Simulation summary

Within the study of doping limits (r²SCAN, against HSE06's band edges), ordered ZnTe₀.₂₅S₀.₇₅ (No. 160) is found to have a VBM-referenced Fermi energy at the hole-doping limit of -1.06 eV and an n-type doping limit below the conduction band minimum of 0.11 eV.

Nb₄Ag₅O₁₂ (No. 12) was studied in r²SCAN (remark: the magnetic order is undecided), where its maximum atomic magnetic moment μ_max equals 0.12 μ_B, its saturation magnetization equals 0.03 T and its absolute DOS spin polarization at E_F equals 49 %.

Within r²SCAN+U, NiSiF₆ (No. 148) is found to have a density of 3.86 g/cm^3 and a ΔE vs. competing phases of -25 meV per atom.

Within r²SCAN+rVV10, the (0001) face of CsC₇Te (No. 148) is found to have a surface energy per unit area of 0.12 J/m2.